First-principles data

## NaHSe (P21/m), +1.5% shear strain between [001] and [010]
HISS results
calculated bandgap energy: 4.01 eV